First-principles data

When a single S atom inserted into amorphous Ta4N5 (in one cell, at the highest saddle of the easiest endless path, with nearby atoms N 1.96, Ta 2.40, Ta 2.46, Ta 2.47, Ta 2.76 Å away, without zero-point energy) is calculated with PBEsol on rescaled r2SCAN geometries (remark: not checked against measurements; a most stable site has a host atom moved to another place, and a lower one may have been missed; for H in metallic glasses such barriers are mostly above the measured ones; a learned potential made the glass), the activation energy for diffusion is 3.16 eV.
We ran HSE on interstitial H near the interface of SiO2 on the polar faces of 4H-SiC (model 3) (4.9 Å into the 4H-SiC from interface 1, the Si face, (0001), of 4H-SiC against SiO2, bonded to 1 C + 1 Si at charge +1, bonded to 3 Si at charge -1) (remark: one site in one model) and found that its total spin magnetization in charge state 0 is 1 μB, its intrinsic atomic orbital (IAO) partial charge of H in charge state 0 is 0.01 e and its Hirshfeld spin moment of the H atom carrying the most spin, charge state 0 is 0.27 μB.